DFT results

CdC4N2H4Cl2 (C2/m); r²SCAN+rVV10; energy of formation: -0.33 eV/atom
α-ZrSi (Pnma); r2SCAN; density: 5.61 g/cm³; energy above competing phases: -102 meV/atom; cohesive energy: 6.15 eV/atom; states at Fermi level: 0.22 per eV per atom; vs expt.: density = 5.56 g/cm³ (B27 orthorhombic)
IrNi31 (I4/mmm); r2SCAN; shear modulus: 110 GPa; Young's modulus: 283 GPa
AlCdSbSe (Pmn21); HSE06; calculated least direct gap: 1.42 eV; calculated band gap with spin-orbit coupling: 1.33 eV
LaAu2 (Imma), (031) surface; PBEsol; surface energy: 1.02 J/m2
SnCe2O2 (I4/mmm); r2SCAN; largest atomic moment: 0.71 μB; magnetisation: 0.00 T; size of the spin polarisation at Fermi level: 0.00 %; lead of parallel spins over the best other order: -14 meV per magnetic atom
Pd5GeSb (P63cm); r²SCAN+rVV10; net moment: 0.00 μB/atom
AlGa2N3 (010) surface (Cmc21); r²SCAN+rVV10; surface energy: 2.26 J/m2
SnSrGeO5 (110) surface (P-1); r²SCAN+rVV10; semilocal ionisation energy: 7.06 eV; semilocal electron affinity: 3.75 eV
NbRuO4 (I41md); r2SCAN; energy of formation: -2.13 eV/atom
Sc4CS2 (R-3m); r2SCAN; energy of formation: -1.46 eV/atom
BaGeO3 (P212121); r²SCAN+rVV10; energy of formation: -2.54 eV/atom
CaNi2Al (Pmma); r2SCAN; volume: 16.8 Å³/atom
SnGa2Te (110) surface (I-42d); r2SCAN; adsorption energy of whole CH4 in r2SCAN: -0.08 eV
Mg2TeSe (I-42d), (110) surface; r²SCAN+rVV10; surface energy: 0.54 J/m2
SrNi4Bi12 (Im-3); r²SCAN+rVV10; energy of formation: -0.11 eV/atom
Co2MnGe (P4/mmm), (100) surface; r2SCAN; surface energy: 2.05 J/m2
Nb5Ti7Li7O30 (P3); r²SCAN+rVV10; density: 4.22 g/cm³; energy above competing phases: 52 meV/atom; cohesive energy: 6.36 eV/atom
Zr6Sb2N (112) surface (C2/m); r2SCAN; surface energy: 1.59 J/m2
VSi (Pnma); r2SCAN; volume: 13.2 Å³/atom
AgCuAl2Te4 (I-4); HSE06+D3; calculated band gap: 2.33 eV
Pt3NdB (P4mm); r2SCAN (remark: 4f moments left out); net moment: 0.00 μB/atom
Sn4IrLi (001) surface (I4/mcm); PET-MAD, on structures that it relaxed and DFT didn't (remark: on (001), O next to Li and Sn, H to Sn); energy of H2O's fragments side by side by a learned potential, which relaxed the structures: -0.49 eV
alpha-As2Te3; HSE06; calculated band gap: 0.76 eV; vs expt.: band gap = 1.0 eV (monoclinic, 0 K)
AlSr2NaP3 (11-2) surface (C2/m); r²SCAN+rVV10; surface energy: 0.88 J/m2
In3Sr9O2 (P-3m1); r2SCAN; volume: 31.6 Å³/atom
rock-salt SrO; DD-r²SCANH with spin-orbit coupling; calculated band gap: 6.11 eV; vs expt.: band gap = 5.9 eV (rock-salt)
ordered TiGe0.5Si1.5 (C2221), dilute Pd dopant; r2SCAN; heat of solution of Pd: 0.09 eV; heat of solution of Pd at saturation: 1.10 eV; change of volume by one atom of Pd: -0.2 Å³
Tl (10-13) surface (P63/mmc); r²SCAN+rVV10; surface energy: 0.56 J/m2; vs expt.: Tl (phase not stated): mean surface energy = 0.562 J/m² (545 K, in vacuum or argon)
SrNa2I4 (Cmmm); r²SCAN+rVV10; shear modulus: 8 GPa; Young's modulus: 21 GPa
Ti15HfSr8Ba8O48 (I4mm); r²SCANh; net moment: 0.00 μB/atom
NiGeTeO6 (P42nm); r2SCAN; volume: 10.2 Å³/atom